Simulation summary

When C<sub>16</sub>CuO<sub>48</sub>Ti<sub>7</sub> (01-1) in P-1 is calculated with r²SCAN, the E<sub>surf</sub> is 0.72 J/m2. We ran r²SCAN on Cr3Si-type Mo<sub>3</sub>Si (211) and found that its E<sub>surf</sub> is 2.82 J/m2. When the (11-22) face of Hf<sub>5</sub>NiSn<sub>3</sub> intermetallic in P6<sub>3</sub>/mcm (no spin) is calculated with PBEsol, the E<sub>surf</sub> is 1.69 J/m2. We ran LDA on AuCd-type IrMo (101) and found that its E<sub>surf</sub> is 3.59 J/m2. We ran r²SCAN on the (100) face of magnesium beryllium tin phosphide MgBeSn<sub>2</sub>P<sub>4</sub> in I-4 and found that its E<sub>surf</sub> is 0.94 J/m2. When the (310) face of thorium carbide ThC<sub>2</sub> in I4/mmm is calculated with r2SCAN+rVV10, the E<sub>surf</sub> is 1.60 J/m2. When Magnéli phase O<sub>9</sub>V<sub>5</sub> (10-1) in P-1 is calculated with r2SCAN+U+rVV10, the E<sub>surf</sub> is 1.24 J/m2. We ran r²SCAN on the (100) face of rubidium manganese bromide Rb<sub>3</sub>MnBr<sub>5</sub> in I4/mcm and found that its E<sub>surf</sub> is 0.15 J/m2. When the (001) face of lanthanum bismuth telluride La<sub>4</sub>Bi<sub>2</sub>Te in I-42d is calculated with r²SCAN, the E<sub>surf</sub> is 0.73 J/m2. We ran r2SCAN+rVV10 on the (101) face of sodium tin selenide NaSn<sub>3</sub>Se<sub>4</sub> in I4/mmm and found that its E<sub>surf</sub> is 0.38 J/m2. When C<sub>3</sub>In<sub>2</sub>N<sub>6</sub> (10-11) in R-3c is calculated with r²SCAN, the E<sub>surf</sub> is 0.67 J/m2. When the (112) surface of Ho5Tl2Ga in I4/mcm is calculated with r²SCAN, the E<sub>surf</sub> is 1.13 J/m2. We ran r²SCAN on the (11-1) surface of Ca2Pt2Ge in C2/c and found that its E<sub>surf</sub> is 0.94 J/m2. When SbSe<sub>6</sub>Sn<sub>3</sub> (103) in P2<sub>1</sub>/m is calculated with r2SCAN+rVV10 (remark: perhaps lowered by a distortion), the E<sub>surf</sub> is 0.25 J/m2. When the (111) face of hafnium tin antimonide Hf<sub>2</sub>SnSb<sub>3</sub> in P-4m2 is calculated with r2SCAN+rVV10, the E<sub>surf</sub> is 0.98 J/m2. When the (10-11) face of zirconium oxide Zr<sub>2</sub>O in P312 is calculated with PBEsol, the E<sub>surf</sub> is 2.02 J/m2. When the (221) face of HfIr<sub>3</sub> intermetallic in Pm-3m is calculated with r²SCAN, the E<sub>surf</sub> is 2.92 J/m2. We ran r²SCAN on the (0001) face of magnesium hafnium tantalum nitride Mg<sub>2</sub>HfTa<sub>3</sub>N<sub>6</sub> in P6<sub>3</sub>/mcm and found that its E<sub>surf</sub> is 3.07 J/m2. When the (100) face of lithium strontium yttrium sulfide LiSrYS<sub>3</sub> in C2/m is calculated with r²SCAN, the E<sub>surf</sub> is 0.52 J/m2. We ran r²SCAN on the (120) face of lanthanum silver gold oxide La<sub>8</sub>Ag<sub>7</sub>AuO<sub>16</sub> in P-1 and found that its E<sub>surf</sub> is 0.57 J/m2. When the (40-1) surface of LiNi3AlO5 in Cm is calculated with r2SCAN+U, the E<sub>surf</sub> is 1.12 J/m2. We ran r²SCAN on the (112) face of lanthanum magnesium germanide LaMg<sub>6</sub>Ge<sub>2</sub> in P4/mmm and found that its E<sub>surf</sub> is 0.78 J/m2. When the (201) face of IrGa<sub>3</sub> intermetallic in P4<sub>2</sub>/n is calculated with r²SCAN, the E<sub>surf</sub> is 0.84 J/m2. We ran r²SCAN on the (131) face of niobium gallium silicide Nb<sub>3</sub>GaSi in Cmmm and found that its E<sub>surf</sub> is 2.31 J/m2. We ran r²SCAN on Ag<sub>2</sub>BeGeSe<sub>4</sub> (102) in I-4 and found that its E<sub>surf</sub> is 0.43 J/m2. When the (001) face of magnesium titanium nitride MgTi<sub>3</sub>N<sub>4</sub> in I4/mmm is calculated with r2SCAN+rVV10, the E<sub>surf</sub> is 1.67 J/m2. When the (0001) surface of CsCu3S2 in P-3m1 is calculated with r²SCAN, the E<sub>surf</sub> is 0.25 J/m2. We ran r²SCAN on the (001) face of barium strontium titanium oxide BaSrTi<sub>2</sub>O<sub>6</sub> in I4mm (remark: may be polar) and found that its E<sub>surf</sub> is 1.32 J/m2. We ran r²SCAN on C<sub>16</sub>PdSi<sub>15</sub> (20-1) in Cm (remark: may be polar) and found that its E<sub>surf</sub> is 2.72 J/m2. When the (112) surface of LaAl4 in I4/mmm is calculated with r2SCAN+rVV10, the E<sub>surf</sub> is 0.91 J/m2. When chalcopyrite CuGaSe<sub>2</sub> (110) in I-42d is calculated with r²SCAN, the E<sub>surf</sub> is 0.42 J/m2. When the (411) face of rubidium lead telluride Rb<sub>2</sub>Pb<sub>2</sub>Te<sub>3</sub> in I2<sub>1</sub>3 is calculated with r2SCAN+rVV10 (remark: perhaps lowered by a distortion), the E<sub>surf</sub> is 0.34 J/m2.